formula	symmetry	functional	result
TaNb5Te12	C2/m	r2SCAN+rVV10	maximum ρλ over the transport axes 233 ×10⁻¹⁶ Ω m²; current spin polarization 3 %
CuInI2Br2	P1	r2SCAN+rVV10	electron effective mass along a direction 12° from [110] 0.37 m0; electron effective mass along a direction 12° from [1−10] 0.40 m0; electron m* at 9° relative to the a–b plane normal 0.53 m0
Ca2CrSbO6	P21/m	r2SCAN+U	energy offset ΔE to the next same-spin valence band 0.02 eV
Au5Zn2In	Cmmm	r2SCAN meta-GGA	reflectance at 450 nm 70 %; reflectance at 550 nm 74 %; reflectance at 633 nm 75 %; reflectance at 650 nm 76 %